DFT results

When an Al_Ga-V_Ga pair in gallium(III) nitride (charge -2, spin 1/2, about C1 symmetry, nucleus: Ga with 4 N at 1.92 to 1.95 Å, 1.93 Å from the atom with the most spin) is calculated with hybrid DFT (HSE06) (remark: the isotropic part lacks core polarization), the gallium-69 contact hyperfine constant is -97.0 MHz and the Ga-69 dipolar hyperfine constant A_dip (A∥ = A_iso + 2A_dip) is 3.21 MHz. When a V_Ga-V_O pair in β-gallia in No. 12 (charge 0, spin 1/2, on the Ga site with 4 O at a mean 1.84 Å and the O site with 3 Ga at a mean 1.91 Å, about Cs symmetry, nucleus: Ga with 6 O at 1.91 to 2.14 Å, 1.98 Å from the atom with the most spin, mean of 2 alike) is calculated with r²SCAN on HSE06 geometries (remark: the isotropic part lacks core polarization; in a test radical the isotropic part was over 25% off the all-electron value), the gallium-69 contact hyperfine constant is -89.7 MHz and the Ga-69 dipolar hyperfine constant A_dip (A∥ = A_iso + 2A_dip) is -0.91 MHz. When V_In in indium gallium zinc oxide in No. 10 (Ga and Zn ordered in rows, charge -2, spin 1/2, on the In site with 6 O at a mean 2.19 Å, about Cs symmetry, nucleus: Ga with 5 O at 1.86 to 2.21 Å, 4.62 Å from the atom with the most spin, mean of 2 alike) is calculated with hybrid DFT (HSE06) (remark: the isotropic part lacks core polarization), the gallium-69 contact hyperfine constant is -2.78 MHz and the Ga-69 dipolar hyperfine constant A_dip (A∥ = A_iso + 2A_dip) is 0.25 MHz. When Ga_i in gallium(III) phosphide (charge 0, spin 1/2, about Cs symmetry, nucleus: Ga with 4 P at 2.33 to 2.38 Å, 2.93 Å from the atom with the most spin) is calculated with PBEsol on HSE06 geometries (remark: this charge is never the stable one; the state is in doubt; the isotropic part lacks core polarization), the gallium-69 contact hyperfine constant is 77.2 MHz and the Ga-69 dipolar hyperfine constant A_dip (A∥ = A_iso + 2A_dip) is 1.14 MHz.